According to r2SCAN+rVV10, the etch step (*Si)SiBr3 + HCl(g) → *SiH + SiBr3Cl(g) (HCl breaking the last Si-Si back bond) on Si(111) surface with each topmost Si atom bonded to one H atom (1.15 nm² surface cell) (remark: its k-points omit Γ, so the gap may be too wide) has a vacuum-referenced energy of the slab's lowest unoccupied state after reaction and desorption of any volatile product of -3.62 eV.

According to HSE06-D3(BJ)//r2SCAN+rVV10, the etch step (*Ge)SiH2F + H2O(g) → *GeH + SiH2F(OH)(g) (H2O breaking the last Si-Ge back bond) on Ge(111) surface with each topmost Ge atom bonded to one H atom (1.25 nm² surface cell) (remark: its k-points omit Γ, so the gap may be too wide) has a vacuum-referenced energy of the slab's lowest unoccupied state after reaction and desorption of any volatile product of -3.05 eV.

According to HSE06-D3(BJ)//r2SCAN+rVV10, the reaction N-H* + ZrCl4 → N-ZrCl3* + HCl (first ligand exchange) on α-cristobalite SiO₂(101) with a surface NH₂ density of 4.9 nm⁻² (1.63 nm² supercell) (remark: the surface is metastable, as it has a lower form) has an E_LUMO − E_vac of the slab after reaction, with any gaseous byproduct removed of -2.28 eV.

According to HSE06-D3(BJ)//r2SCAN+rVV10, the reaction N-SiH3* + N → N-SiH2* + NH (hydrogen abstraction by a radical; following N-H* + SiH3(NiPr2) → N-SiH3* + HNiPr2; the grafted Si is bonded to one NH of the surface) on β-Si3N4(0001) with 6.0 NH2 and 6.0 NH per nm² (1.50 nm² cell) has an E_LUMO − E_vac of the slab after reaction, with any gaseous byproduct removed of -2.01 eV.

At the HSE06-D3(BJ)//r2SCAN+rVV10 level, the etch step (*Ge)(*GeH)(*Si)Si(OH) + HBr(g) → (*Ge)(*GeH)(*Si)SiBr + H2O(g) (HBr replacing OH) on Si0.5Ge0.5(100), with OH on each dimer's Si and H on its Ge, on alternate sides of the row (at the Si that starts bonded to O at 1.66, Si at 2.36, Ge at 2.40 and Ge at 2.47 Å, whose 1.66 Å bond breaks, 1.22 nm² cell) (remark: its k-points omit Γ, so the gap may be too wide; one random arrangement of the alloy) shows a vacuum-referenced energy of the slab's lowest unoccupied state after reaction and desorption of any volatile product of -3.29 eV.